{"compound": "LuAg16B15Se32", "space_group": "I-4", "method": "r²SCANh", "enthalpy of formation [eV/atom]": -0.20}
{"compound": "BaIn2O4", "space_group": "Pnma", "method": "r2SCAN meta-GGA", "enthalpy of formation [eV/atom]": -2.17}
{"compound": "Ca3PdGe3", "space_group": "C2/m", "method": "r²SCAN+rVV10", "enthalpy of formation [eV/atom]": -0.81}
{"compound": "Hf12Ti24C35S", "space_group": "Pmmm", "system": "spin polarisation off", "method": "r2SCAN meta-GGA", "enthalpy of formation [eV/atom]": -0.98}
{"compound": "V5W3O20", "space_group": "P1", "method": "r²SCAN+U", "enthalpy of formation [eV/atom]": -2.29}
{"compound": "NaAg3TiSe4", "space_group": "P-43m", "method": "r²SCAN+rVV10", "enthalpy of formation [eV/atom]": -0.71}
{"compound": "ThZr15O32", "space_group": "P1", "method": "PBE0", "enthalpy of formation [eV/atom]": -3.62}
{"compound": "Li3Mg", "space_group": "Pmm2", "method": "r²SCAN+rVV10", "enthalpy of formation [eV/atom]": -0.02}
{"compound": "MnSc8Al7F48", "space_group": "P-1", "method": "r2SCAN meta-GGA", "enthalpy of formation [eV/atom]": -4.00}
{"compound": "LuPb2", "space_group": "P6/mmm", "method": "r2SCAN meta-GGA", "enthalpy of formation [eV/atom]": -0.12}
{"compound": "Ti3Ru", "space_group": "Immm", "method": "DFT-LDA", "enthalpy of formation [eV/atom]": -0.40}
{"compound": "ScHfRu2", "space_group": "Fm-3m", "method": "r2SCAN meta-GGA", "enthalpy of formation [eV/atom]": -0.76}